First-principles data

crystal	system	functional	remark	C–H bond length [Å]	C–C bond length [Å]	C–Al bond length [Å]	height along the surface normal, measured from the adsorbate-free slab's topmost heavy atom [Å]
SiO2 (amorphous, dried, strained and exposed Si, free OH: 1.4/nm²)	C atom (in C4H10Al; bonded to 2 H, C and Al; one of 2 alike) of reacted AlEt3 (split into C4H10Al (on O) and C2H5 (on Si)), at a coverage of 0.69/nm²	r2SCAN+rVV10	one small patch, and a learned potential made the glass; the surface is metastable, as it has a lower form; other products may be lower	1.10	1.54	1.95	0.5